m-ZrO2, Ti_Zr-V_O, charge 0, spin 1, on the O site with 3 Zr at a mean 2.09 Å, about C1 symmetry, nucleus: O with 4 Zr at 2.10 to 2.28 Å, 4.92 Å from the atom with the most spin by r²SCAN on HSE06 geometries (remark: in a test radical the isotropic part was over 25% off the all-electron value) => isotropic ¹⁷O hyperfine coupling a -2.97 MHz, axial ¹⁷O hyperfine coupling b (A∥ = a + 2b) -0.61 MHz
o-HfO2 in Pca2_1, orthorhombic, C_O-F_O, charge 0, spin 1/2, on the O site with 3 Hf at a mean 2.10 Å and the O site with 4 Hf at a mean 2.18 Å, about C1 symmetry, nucleus: O with 3 Hf at 2.01 to 2.17 Å, 2.82 Å from the atom with the most spin by DD-PBE0 on HSE06 geometries (remark: this charge is never the stable one; the electron may be partly the host's own) => isotropic ¹⁷O hyperfine coupling a -7.70 MHz, axial ¹⁷O hyperfine coupling b (A∥ = a + 2b) -3.09 MHz, quadrupole coupling eQVzz/h of ¹⁷O 1.78 MHz, net spin on the atom (in its Voronoi cell) 0.018 electrons
alpha-Al2O3 in R-3c, Cl on O's site next to Zn on Al's site, charge +1, spin 1/2, about C1 symmetry, nucleus: O with 3 Al at 1.82 to 1.92 Å, 2.68 Å from the atom with the most spin by PBEsol on HSE06 geometries => isotropic ¹⁷O hyperfine coupling a -3.79 MHz, axial ¹⁷O hyperfine coupling b (A∥ = a + 2b) -7.65 MHz, quadrupole coupling eQVzz/h of ¹⁷O 2.87 MHz, net spin on the atom (in its Voronoi cell) 0.047 electrons